At the r2SCAN+rVV10 level, monoclinic SbAs3Te6 (space group P21/m) shows an electron effective mass me* along the b direction of 0.14 m₀, an effective mass of electrons in the [101] direction of 0.34 m₀ and an effective mass of electrons at an angle of 4° to [10−1] of 0.50 m₀.